Simulation summary

CoAg6Sn (R-3m)
functional: r2SCAN meta-GGA
magnetic moment per atom: 0.00 μB/atom

AgV2O5 (Pnma, #62)
functional: r²SCAN+U
mass per unit volume: 4.56 g/cm³
signed distance to the hull of all other phases (positive above): 15 meV per atom

AlN (R-3m, #166)
functional: DD-r²SCANH
calculated band-gap energy: 0.32 eV
experiment: AlN (P63mc): band gap = 6.23 eV (300 K)

NaZnAlN2 (P2_1/c, #14)
functional: r2SCAN meta-GGA
mass per unit volume: 4.03 g/cm³
cohesive energy Ec: 3.87 eV atom⁻¹

Cr3Ru4Zn (Im-3m, #229)
functional: r2SCAN meta-GGA
largest atomic magnetic moment: 2.47 Bohr magnetons
μ_0M_s: 0.13 T
spin polarization ratio at the Fermi energy (absolute value): 39 %
ferromagnetic stabilization energy relative to the lowest competing magnetic order: -10 meV per magnetic atom

Cs3Ag3As2 (R-3m, #166)
functional: r²SCAN+rVV10
formation enthalpy: -0.44 eV atom⁻¹

Ni2Mo3N6 (P63/mcm)
functional: r2SCAN meta-GGA
rigidity modulus: 130 GPa
Young modulus: 329 GPa

Lu2NiO3(O2) (C2/m, #12)
functional: r²SCAN+U
largest atomic magnetic moment: 1.65 Bohr magnetons
μ_0M_s: 0.00 T
ferromagnetic stabilization energy relative to the lowest competing magnetic order: -25 meV per magnetic atom

LuMoO4F (P2_1/c, #14)
functional: G₀W₀@r²SCAN, before the exciton
calculated Eg (G0W0, no excitonic correction): 6.38 eV

Mn2(SO4)3 (P-1, #2)
functional: r²SCAN+U+rVV10
largest atomic magnetic moment: 3.39 Bohr magnetons
μ_0M_s: 0.00 T
ferromagnetic stabilization energy relative to the lowest competing magnetic order: -2 meV per magnetic atom

RbBF4 (Pnma, #62)
functional: DD-RSH-CAM with spin-orbit coupling
calculated excess of the smallest direct bandgap over the fundamental bandgap at the DD-RSH-CAM level: 0.03 eV

Ti4Mn4N (R-3m, #166)
functional: DFT (PBEsol)
mass per unit volume: 6.44 g/cm³
signed distance to the hull of all other phases (positive above): 40 meV per atom
D(EF): 0.90 per eV per atom

PrTb2ScFe8Si4C4 (C2/c, #15)
functional: r2SCAN meta-GGA
formation enthalpy: -0.40 eV atom⁻¹

ScZn2Ge3 (Pmm2, #25)
functional: r2SCAN meta-GGA
volume per atom: 17.8 Å³ per atom

VNi3P3 (Pmmn, #59)
functional: r²SCAN+rVV10
formation enthalpy: -0.55 eV atom⁻¹

Ni5PdO8 (Pmmm, #47)
functional: r2SCAN meta-GGA
magnetic moment per atom: 0.00 μB/atom

ZnNiRuO4 (P4_122, #91), u: 6.5, double counting: following, bands: pbesol, kelvin: 600
functional: PBEsol+DMFT at 600 K with U = 6.5 eV, paramagnetic
calculated paramagnetic-phase band gap from dynamical mean-field theory: 0.0 eV
maximum persistent local moment μ_loc (one Cartesian component, paramagnetic DMFT): 1.80 Bohr magnetons
largest equal-time local moment ⟨m_z²⟩^(1/2) from dynamical mean-field theory (DMFT): 2.02 Bohr magnetons

MnVO3 (P-1)
functional: r²SCAN+U
mass per unit volume: 4.82 g/cm³
signed distance to the hull of all other phases (positive above): 12 meV per atom

NaMnCrO4 (Imma, #74)
functional: r²SCAN+U
formation enthalpy: -2.09 eV atom⁻¹

SrYSnSb3 (P3m1, #156)
functional: r2SCAN meta-GGA
volume per atom: 32.4 Å³ per atom

MnFeN2 (I-42d, #122)
functional: r2SCAN meta-GGA
signed distance to the hull of all other phases (positive above): 43 meV per atom
D(EF): 0.34 per eV per atom

Sc2BC2F (Pnma, #62)
functional: r2SCAN meta-GGA
rigidity modulus: 28 GPa
Young modulus: 78 GPa

Nb2Mn3Ge (P6_3/mmc, #194)
functional: r2SCAN meta-GGA
mass per unit volume: 7.97 g/cm³
signed distance to the hull of all other phases (positive above): 16 meV per atom
cohesive energy Ec: 4.64 eV atom⁻¹
D(EF): 0.66 per eV per atom

YAu3P2 (Fd-3m)
functional: r²SCAN+rVV10
volume per atom: 19.4 Å³ per atom

Cu3O2(BO3) (P2_1/c, #14)
functional: r2SCAN meta-GGA
mass per unit volume: 5.46 g/cm³
signed distance to the hull of all other phases (positive above): 25 meV per atom
cohesive energy Ec: 4.78 eV atom⁻¹

Li3(B2H7)(BH4)2 (Cmmm, #65)
functional: r2SCAN meta-GGA
signed distance to the hull of all other phases (positive above): 29 meV per atom

Mg2PdPt (P2_1, #4)
functional: r2SCAN meta-GGA
mass per unit volume: 9.02 g/cm³
signed distance to the hull of all other phases (positive above): 130 meV per atom
cohesive energy Ec: 4.00 eV atom⁻¹
D(EF): 0.34 per eV per atom

YGeRuO6 (P312, #149)
functional: r2SCAN meta-GGA
mass per unit volume: 5.58 g/cm³
signed distance to the hull of all other phases (positive above): -9 meV per atom
cohesive energy Ec: 5.64 eV atom⁻¹

SeO (Ama2, #40)
functional: r²SCAN+rVV10
magnetic moment per atom: 0.00 μB/atom

VO2F (P1, #1)
functional: HSE06 hybrid DFT
calculated band-gap energy: 3.12 eV

MgSc2SiO6 (P-1, #2), no spin
functional: r²SCAN+U
volume per atom: 11.3 Å³ per atom

RbMgNbO4 (Pna21)
functional: r2SCAN meta-GGA
magnetic moment per atom: 0.00 μB/atom